Calculated properties

Formula  Space group  Theory  Mismatch between the occupied Ni d states and those of Pd [eV]
MnP-type NiSi  -  DFT (r2SCAN)  0.73
Ni4ScB2  P4_2/mnm  DFT (r2SCAN)  0.23
Ni2TaSi2  I4/mmm  DFT (r2SCAN)  0.25